* In at the Σ3 (111)[1-10] symmetric tilt grain boundary in bcc Mo, substituting for Mo 1.9 Å from the boundary plane, one solute atom per 0.69 nm²: DFT-r2SCAN (remark: this method missed its lab check) segregation energy from a substitutional site in bulk Mo (negative if bound) -0.58 eV
* Ru-segregated Mo(110)/3C-SiC(111) coincidence interface, Si-terminated, one solute atom per 0.84 nm², matched at 6:5 surface cells, rotated by 19.5°, SiC strained by 2.3% and 0.2%: DFT-r2SCAN (remark: not checked against measurements; an idealized interface, with no sites tried inside the SiC) segregation energy from a substitutional site in bulk Mo (negative if bound) (most stable site) -0.71 eV
* Ni impurity at the coincidence-matched Mo(110)/bilayer-graphene heterointerface, one solute atom per 1.12 nm², matched at 16:22 surface cells, rotated by 6.2°, graphene strained by -0.1% and -2.6%: r2SCAN+rVV10 (remark: not checked against measurements; an idealized interface, with no sites tried inside the graphene) segregation energy from a substitutional site in bulk Mo (negative if bound) (most stable site) -1.01 eV
* interfacial Au at coincident Mo(001)/TiN(001), one solute atom per 0.79 nm², matched at 8:9 surface cells, rotated by 45°, TiN strained by -0.7% and -0.7%: DFT-r2SCAN (remark: not checked against measurements; an idealized interface, with no sites tried inside the TiN) segregation energy from a substitutional site in bulk Mo (negative if bound) (most stable site) -2.73 eV